DFT results

## Rh2 Sr3 Zn1 in R-3c, no. 167, Ba_Sr defect, 1 in 12
DFT (r2SCAN) results
lattice parameter a: 8.801 angstrom
length of lattice vector c: 14.94 angstrom
mean dopant-site bond length (CN = 6): 3.223 angstrom
volume change per atom: 0.845 %

## Sc2Zr2N3, (001) film, about 11 Å thick (on the ordered crystal's own axes)
DFT (LDA) results
work function: 3.64 eV

## RuTlOCl4, neutral Tl vacancy in a sheet, 28-atom cell, from the pure elements
r2SCAN+SOC results
ΔEf: 2.20 eV

## CaMgY2Au4 in R-3m, Cd substituting for Ca, 1 in 4
DFT-PBEsol results
D(E) averaged from about 0.4 eV below to about 0.4 eV above EF: 0.532 states/eV per atom

## C2 Sc1 Se2 Y3 in P3m1, no. 156, (11-20) facet, 5.5 Å film
r2SCAN+D3(BJ)-ATM results
ionization potential: 3.72 eV

## Au8 Pd2 Y1, slab cut parallel to the (100) plane, about 7 Å thick (on the ordered crystal's own axes), with Ag for the outermost Au
rev-vdW-DF2 results
remark: doubtful
D(E) averaged from about 0.2 eV below to about 0.2 eV above EF: 0.420 states/eV per atom

## ordered Mg0.5Cd0.5S in Cm, no. 8
hybrid DFT (HSE06) results
computed direct band gap: 3.151 eV

## Co1 Hf2 Si2 in C2/m, no. 12
hybrid DFT (HSE06) results
remark: doubtful: it includes the strain energy of another functional's geometry
enthalpy of formation: -0.78 eV per atom

## Be1 Cl3 Rb1 in C2/m, no. 12, F_Cl defect (4-fold site), 1 in 18
DFT-PBEsol results
substitution energy E_sub: -2.07 eV

## ordered Mg4Ag3Al0.5Ga0.5 in I4/mmm, no. 139
SevenNet-l3i5 (machine-learned potential) results
enthalpy of formation: -0.19 eV per atom

## Zr3Au in P4/mmm, (110) surface, 9.0 Å film
hybrid DFT (HSE06) results
D(E) averaged from about 0.2 eV below to about 0.2 eV above EF: 1.049 states/eV per atom

## Fr1 H1 Po1 in Amm2, no. 38
DFT-PBEsol results
computed electronic gap between occupied and empty levels: 0.000 eV

## Al1 La1 Zn3 in I4mm, no. 107, (1 0 0) facet, 8.6 Å film
DFT-PBEsol results
work function: 3.66 eV

## Fe1 Ni1 Pt1 in P4mm, no. 99
optB86b-vdW results
D(E) averaged from about 0.4 eV below to about 0.4 eV above EF: 1.232 states/eV per atom
degree of spin polarisation around EF: -33.57 %
highest spin magnetic moment among all atomic sites: 2.795 μB

## Au3 Ni2 Ti3 in P-62m, no. 189, Sc_Ti defect, 1 in 9
PET-OMAD-S (machine-learned potential) results
substitution energy E_sub: -0.54 eV

## Pt1 Te1 in R-3m, no. 166, Nb_Pt defect, 1 in 14
r2SCAN+rVV10 results
lattice parameter a: 3.979 angstrom
length of lattice vector c: 20.28 angstrom
mean dopant-site bond length (CN = 6): 2.702 angstrom
volume change per atom: 1.018 %